First-principles data

β-N4Si3, N self-interstitial, charge +2, spin 1/2, about Cs symmetry, nucleus: Si with 4 N at 1.68 to 1.94 Å, 2.48 Å from the atom with the most spin / PBEsol on HSE06 geometries / net spin on the atom (in its Voronoi cell) 0.033 electrons
α-cristobalite SiO2(101) with a surface Si-H density of 4.9 nm⁻², reaction Ru(tmm)(CO)3 → Ru(tmm)(CO)2* + CO (Ru(tmm)(CO)3 = tricarbonyl(trimethylenemethane)ruthenium), surface cell area 1.63 nm² / optB88-vdW//r2SCAN+rVV10 (remark: not checked against measurements) / reaction energy (from the separated reactants to the separated products) 1.11 eV